Simulation summary

compound, space group, method, remark, result
monoclinic Br4 Hg1 In2 Pb1, C2/m, MS2, -, hole mass (harmonic mean over directions) 0.614 m_e
Au4In4TeSe7, Pm, r2SCAN, -, hole mass (harmonic mean over directions) 0.504 m_e; energy of mixing from AuInTe2 and AuInSe2 in the I-42m structure 3.090 meV/atom
monoclinic Al2 H2 O10 Se1 Te1, C2, LDA, doubtful, hole mass (harmonic mean over directions) 3.190 m_e
triclinic Br5 Cl1 Li1 Rb1 Sn1, P1, r2SCAN, doubtful, hole mass (harmonic mean over directions) 2.261 m_e
ScNbO4, Cmmm, r2SCAN, -, hole mass (harmonic mean over directions) 2.048 m_e
tetragonal Ac4 As1 Cd4 O4 P3, I4mm, PBEsol, -, hole mass (harmonic mean over directions) 0.293 m_e; energy of mixing from AcCdPO and AcCdAsO in the P4/nmm structure 1.079 meV/atom
trigonal Cr1 H6 Mg1 Rb2, P-3m1, r2SCAN, -, hole mass (harmonic mean over directions) 3.236 m_e; shear modulus (Hill average) 12.33 GPa; Young's modulus (Hill average) 30.87 GPa; elastic constant C11 34.86 GPa; elastic constant C12 12.23 GPa; elastic constant C13 -0.08 GPa
monoclinic Hg3 Se1 Te4 Zn2, C2, r2SCAN, doubtful: the gap is so narrow that the bands may be inverted, hole mass (harmonic mean over directions) 0.057 m_e
orthorhombic Pb1 Rb4 Sn1 Zn2, Amm2, HSE06, -, hole mass (harmonic mean over directions) 1.030 m_e
rhombohedral Al3 Ga1 In1 Sb5, R3m, r2SCAN+SOC, doubtful: the gap is so narrow that the bands may be inverted, hole mass (harmonic mean over directions) 0.108 m_e
monoclinic Cd2 Te3 Zn1, C2, GAM, -, hole mass (harmonic mean over directions) 0.191 m_e
rhombohedral Ag1 K2 Rb3 Sb2, R-3m, MS-B86bl, doubtful, hole mass (harmonic mean over directions) 1.085 m_e
tetragonal B4 C4 Ca1 Sr1, I422, r2SCAN, -, hole mass (harmonic mean over directions) 0.513 m_e; shear modulus (Hill average) 98.87 GPa; Young's modulus (Hill average) 239.4 GPa; energy of mixing from SrB2C2 and CaB2C2 in the I4/mcm structure 12.51 meV/atom; Poisson's ratio (Hill average) 0.211; longitudinal speed of sound in a polycrystal 9.160 km/s
tetragonal Ag1 Cu2 In1 Se4 Ti1, P-42m, SCAN, -, hole mass (harmonic mean over directions) 1.133 m_e
orthorhombic Ba3 Bi2 Li1 Na2 Sb1, Amm2, PBEsol, -, hole mass (harmonic mean over directions) 0.169 m_e; shear modulus (Hill average) 18.13 GPa; Young's modulus (Hill average) 44.58 GPa; highest zone-centre vibration of the computed cell 240.6 cm⁻¹; energy of mixing from Na3Ba3SbBi2 and Li3Ba3SbBi2 in the P-62m structure -1.615 meV/atom; Poisson's ratio (Hill average) 0.229
monoclinic Al3 As4 Ca4 Ga1 O4, Cm, HSE06, -, hole mass (harmonic mean over directions) 0.286 m_e; energy of mixing from CaAlAsO and CaGaAsO in the P63mc structure 0.716 meV/atom